| crystal | symmetry | case | theory | remark | result |
|---|---|---|---|---|---|
| NH3/NiAl(110) adsorption system with a bare substrate | - | molecular adsorption, coverage 1.08 nm⁻² | RPBE | the same calculation in r2SCAN+rVV10 missed its lab check | binding energy to the surface (negative if bound) -0.51 eV |
| monoclinic (P21/c) Hf0.5Zr0.5O2 with Y on 6.25% of the cation sites, Ti on 3.12% of the cation sites and compensating vacancies on 1.56% of the O sites | - | stress-free, one quasi-random Zr15Hf14Y2TiO63 cell | r²SCAN+rVV10 | not checked against measurements | VRH bulk modulus 180 GPa; shear modulus (Voigt–Reuss–Hill average) 93 GPa |
| F-doped amorphous Ga-Zn-O (one F_O, Ga:Zn = 5:1) | - | at an O site with original Ga–O bond lengths of 1.81, 1.87 and 1.96 Å | DD-PBE0 | a learned potential made the glass; not checked against measurements; one site in one model; includes a lasting rearrangement of the glass | transition level (−/+) below Ec 0.43 eV |
| gas-phase electron-impact dissociative ionization e + CO(OH)2 → HOCO⁺ + OH + 2e | - | parent molecule: carbonic acid | ωB97M-V//ωB97X-D3(BJ) | - | reaction threshold energy from thermochemistry at 0 K 12.78 eV |
| reaction of H3O⁺(aq) with the low-k SiOCH model cluster Si(OSiH3)(OH)2-CH3 that hydrolyzes the Si–C bond | - | dissociative route in 1 M etchant with 3 extra explicit solvent waters | ωB97M-V/SMD//B3LYP-D4 | this method missed its lab check; probably too high, as the hydronium must stay beside the bond | Gibbs energy change ΔG for forming the prereaction complex from the separated reactants at 25 °C 30.2 kJ mol⁻¹; Gibbs energy of the first transition state relative to the separated reactants (Si-C breaks and H transfer, 25 °C) 177.5 kJ/mol; free-energy change at 25 °C from the separated reactants to the intermediate with the bond broken and the site left vacant 156.1 kJ mol⁻¹; relative free energy of the product complex (PC) at 25 °C, with the sum of the isolated reactants set to zero -44.2 kJ mol⁻¹ |
| HI_ads → H_ads + I_ads on Al3Ti(110), Al-terminated | - | - | optB88-vdW//rev-vdW-DF2 | not checked against measurements | reaction energy with each species adsorbed separately -1.44 eV |
| otherwise H-terminated Si(001)-(2×1) | - | reaction SiCl2(g) → SiCl2* (addition to dangling bonds; the Si atom bridges the two sites) at the two atoms of one dimer (bare Ge and bare Ge), 2.36 nm² supercell | r²SCAN+rVV10 | - | length of the shorter of the two newly formed Si–Ge bonds in the product 2.34 Å; bond length d_Si–Ge in the reaction product (longer of two new bonds) 2.34 Å |
| gas-phase reaction [B(NHMe)3]2 → 2 B(NHMe)3 | - | - | ωB97M-V//PBE0-D3(BJ) | not checked against measurements; the dimer is a loose pair | ΔH_diss(298 K) 17.3 kJ mol⁻¹; Gibbs free energy change of the reaction at 298 K and 1 bar -33 kJ mol⁻¹; Gibbs free energy change of the reaction at 500 K and 1 bar -71 kJ mol⁻¹; Gibbs free energy change of the reaction at 700 K and 1 bar -109 kJ mol⁻¹ |
| adlayer of Me-amd on Ni-terminated δ-Ni2Si(100) (axes b < a < c) | - | 1.57 nm² cell, Me-amd: N,N'-dimethylacetamidinate | RPBE//rev-vdW-DF2 | not checked against measurements | average formation energy per adsorbate at a coverage of 0.6 nm⁻², relative to gas-phase CH4, NH3 and H2 4.82 eV; average formation energy per adsorbate at a coverage of 1.3 nm⁻², relative to gas-phase CH4, NH3 and H2 4.90 eV; average formation energy per adsorbate at a coverage of 1.9 nm⁻², relative to gas-phase CH4, NH3 and H2 5.00 eV; average formation energy per adsorbate at a coverage of 2.5 nm⁻², relative to gas-phase CH4, NH3 and H2 5.01 eV; average formation energy per adsorbate at a coverage of 3.2 nm⁻², relative to gas-phase CH4, NH3 and H2 5.26 eV; average formation energy per adsorbate at a coverage of 3.8 nm⁻², relative to gas-phase CH4, NH3 and H2 5.60 eV |
| polar Pca2₁ HfO2 containing Gd on 6.25% of cation sites together with compensating O-site vacancies on 1.56% of O sites | - | (001) film, equibiaxial strain -2%, one SQS realization, cell contents Hf30Gd2O63 | r²SCAN+rVV10 | - | volume per cation site 32.67 Å3; mean polar off-site displacement of the anion sublattice from fluorite 0.286 Å; average in-plane stress (positive = tensile, negative = compressive) -9.9 GPa |
| 4H-SiC(0001), with one OH on each top Si atom | - | reaction O-H* + HfCl4 → O-HfCl3* + HCl (first ligand exchange), 0.98 nm² supercell | r²SCAN+rVV10 | on the hexagonally stacked one of this polytype's two terraces | ΔZPE‡ (transition state minus adsorbed state) -0.09 eV; difference in zero-point energy between the transition state and the separated reactants -0.07 eV; zero-point correction to E_ads before reaction 0.03 eV; ZPE(separated products) − ZPE(separated reactants) -0.12 eV |
| CaAg2Ge2 | I4/mmm | single-crystalline, specularity parameter p = 0, average over crystal orientations | RPBE + a Boltzmann size-effect model | not checked against measurements; its bulk resistivity comes from a calculation that missed its lab check | square-wire resistivity at 295 K and 5 nm linewidth 48.8 uOhm cm; square-wire resistivity at 295 K and 10 nm linewidth 31.6 uOhm cm; square-wire resistivity at 295 K and 20 nm linewidth 22.9 uOhm cm; square-wire resistivity at 295 K and 50 nm linewidth 17.8 uOhm cm |
| polar orthorhombic (Pca21) ZrO2 | - | (011) film at -1% biaxial strain, single domain, axis 1 the long one and 3 along the polarization as counted from fluorite | DFT (LDA) | not checked against measurements | stiffness matrix element C44 87 GPa; stiffness matrix element C55 99 GPa; stiffness matrix element C66 137 GPa |
| single W atom adsorbed on the Se side of free-standing 2H Janus WSSe monolayer | - | - | dielectric-dependent range-separated hybrid r²SCAN | - | stable charge state at midgap Fermi level 0.00 e; maximum stable defect charge q_max 1 e; lowest thermodynamically stable charge state -1 e |
| low-cristobalite SiO2 (101) facet terminated by single silanols at 4.9/nm² | - | C atom (in C6H17HfN2; bonded to 3 H and C; one of 2 alike) of the adsorbed product of the step O-Hf(NEtMe)3* + H2 → O-HfH(NEtMe)2* + HNEtMe (earlier: Hf(NEtMe)4 binds at O-H and loses NEtMe as HNEtMe), coverage 0.61 × 10¹⁴ cm⁻² | PBEsol ΔSCF on r²SCAN+rVV10 geometries | its lab check passed, but had no case like this; the product may have lower forms | C 1s BE (vs. E_vac of the adsorbate-free surface, one-point calibration to experiment) 289.75 eV |
| gaseous RuOF | - | - | PBE0-D3(BJ) | a ground state's spin is unsure | permanent dipole moment 0.70 D; HOMO level -6.85 eV; theoretical HOMO-LUMO gap 3.08 eV; zero-point energy, E_ZPE 11.3 kJ mol⁻¹; Sm° (T = 298 K) 280 J/(mol K) |
| the reaction CO* → C* + O* on Mo/N-terminated β-Mo2N(001) | - | - | optB88-vdW//rev-vdW-DF2 | the same calculation in rev-vdW-DF2 missed its lab check | activation energy (Ea) relative to the adsorbed reactant state 1.05 eV; ETS relative to the gas-phase reactant -0.88 eV |
| bare W(110) slab | - | reaction HfCp(NMe2)3 → Hf(C5H5)(NMe2)2* + NMe2* (HfCp(NMe2)3 = (cyclopentadienyl)tris(dimethylamido)hafnium) at a full inhibitor layer of ethanethiol (bound by EtSH → C2H5S* + ½ H2; 6.1 per nm²), 1.48 nm² supercell, gas pressure 10 Pa | transition-state theory on optB88-vdW//r²SCAN+rVV10 | not checked against measurements; from a constrained structure, not a true saddle; the final products' energy is unknown; with estimated vibrations | lg(r_net / s⁻¹) per site, competing pathways excluded, T = 150 °C -68.1; lg(r_net / s⁻¹) per site, competing pathways excluded, T = 250 °C -56.5; lg(r_net / s⁻¹) per site, competing pathways excluded, T = 350 °C -48.5 |
| amorphous oxide with a metal composition of In:Ga:Zn = 2:1:2 | - | Zn atom (bonded to 4 O; 3.67 Å from the defect) at interstitial H (charge -1; as H on metal; nearest metals Zn at 1.6 Å, In at 2.1 Å, Zn at 2.5 Å, Ga at 2.5 Å and Zn at 3.2 Å) | HSE06 on r²SCAN geometries | such values missed their lab check; a learned potential made the glass; usually not the lowest form at this charge; includes a lasting rearrangement of the glass | nuclear quadrupole coupling constant C_Q of ⁶⁷Zn 24.6 MHz |
| InGaZnO4 | P2/m | vanadium at the Ga position, Ga and Zn ordered in rows, charge +1, spin 1/2, about Cs symmetry, nucleus: In with 6 O at 2.14 to 2.22 Å, 3.63 Å from the atom with the most spin, mean of 2 alike | DD-PBE0 on HSE06 geometries | the isotropic part lacks core polarization | Fermi contact hyperfine parameter a of ¹¹⁵In 40.1 MHz; ¹¹⁵In anisotropic HF coupling A_aniso (A∥ = A_iso + 2A_aniso) 2.15 MHz |
| Si(111):H with one H per top Si | - | etch step (*Si)SiBr3 → *SiBr + SiBr2(g) (SiBr2 leaving), 1.15 nm² supercell | ωB97M-V//r²SCAN+rVV10 with a CCSD(T) cluster correction | r2SCAN+rVV10 missed its lab check on barriers | ΔE‡ 1.87 eV; reverse activation barrier relative to the adsorbed products 0.41 eV; maximum energy climb along the path through desorption, from any state to a later one 1.87 eV |
| loss of one H atom from adsorbed CH3C to the Si/Ti-terminated Ti5Si3(0001) surface, leaving CH2C* and H* | - | - | optB88-vdW//rev-vdW-DF2 | not checked against measurements; the program warned about an electronic state | reaction energy with each species adsorbed separately -0.68 eV |
| vacant La site at the Si-terminated (112) facet of LaSi2 (structure type ThSi2) | - | bulk-truncated surface, most stable termination | DFT-PBEsol | the same calculation in r2SCAN missed its lab check on pure metals' adatoms; a lower path may exist; this ideal face wouldn't be stable in equilibrium | diffusion barrier Em perpendicular to [-110] 1.96 eV; sum of formation and migration energies for diffusion across [-110], stoichiometric composition at 300 °C 2.45 eV |
| LiRh3 | Imm2 | r2SCAN-optimized geometry with lattice parameters a < c < b | LAK | - | Fermi velocity averaged over the Fermi surface 5.96 ×10⁵ m/s |
| bare Mo(110) | - | reaction BuSH → C4H9S* + H* (BuSH = butanethiol), 1.12 nm² cell | optB88-vdW//r²SCAN+rVV10 | r2SCAN+rVV10 missed its lab check on barriers | surface reaction barrier starting from the adsorbed state 0.18 eV; ETS relative to the separated reactants -1.67 eV |
| loss of one H atom from adsorbed CHNH2 to the Al/Sc-terminated Al3Sc(111) surface, leaving CHNH* and H* | - | - | rev-vdW-DF2 | - | N-H bond length in the transition state (breaking bond) 1.45 Å; abs(ν_imag) at the TS, rigid slab 1312 cm-1; net adsorbate charge at the transition state from Bader analysis -1.69 e; ZPE correction to Ea,fwd -0.22 eV |
| I2(ads) on CoSi2(111) with Si termination | - | - | RPBE//rev-vdW-DF2 | the same calculation in rev-vdW-DF2 missed its lab check on binding energies; some starts fell apart, so it may be short-lived | harmonic Gibbs free energy of adsorption at 10 Pa and 200 °C 0.61 eV; harmonic Gibbs free energy of adsorption at 10 Pa and 300 °C 0.84 eV; harmonic Gibbs free energy of adsorption at 10 Pa and 400 °C 1.07 eV |
| amorphous oxide with a metal composition of In:Ga:Zn = 5:1:6 | - | O atom (neighbours Zn at 1.95 Å (which has 4 O), Zn at 1.97 Å (4 O), In at 2.03 Å (5 O); 2.95 Å from the defect) at an O vacancy holding one H (charge -1; as H on metal; the missing O was bonded to 1 In, 1 Ga and 1 Zn; nearest metals Ga at 1.6 Å, In at 2.2 Å, Zn at 2.9 Å, In at 3.3 Å and In at 3.5 Å) | r²SCAN ΔSCF | not checked against measurements; a learned potential made the glass; it may ionize in a larger cell; metals trap two of the electrons, and in HSE06 such forms are almost never as stable as charge +1; without the cell's charged background, about 0.2 eV higher per unit of positive charge | O 1s BE shift vs. mean O BE of the defect-free film -0.49 eV |
| Nb + Te system (two neutral atoms in free space) | - | lowest electronic state found, relative to the separated-atom limit | scalar-relativistic ωB97M-V | not checked against measurements | two-body interaction energy at 2.4 Å separation -3.419 eV |
| surface step C2H6(ads) → C2H5(ads) + H(ads) on CsCl-structured RuSi(110) with mixed Ru/Si termination | - | - | r²SCAN+rVV10//rev-vdW-DF2 | not checked against measurements | reaction energy with each species adsorbed separately 0.57 eV |
| C | Fd-3m | Li_i, net charge +1 e | DFT-r2SCAN | - | Li–C distance to the 4 nearest C neighbors 1.63 Å; stretching force constant between lithium and each of its 4 nearest carbon atoms 16.3 eV/Å²; 5th to 10th shortest Li–C interatomic distance 1.84 Å; k_stretch(Li–C) for the 5th–10th nearest C 6.7 eV/Å² |
| dissociative ionization of gaseous SnI by electron impact to give Sn + I⁺ + 2 e⁻ | - | - | r²SCAN-D4//ωB97X-D3(BJ) | not checked against measurements; an atom's spin-orbit lowering may be too small | reaction threshold energy from thermochemistry at 0 K 13.24 eV |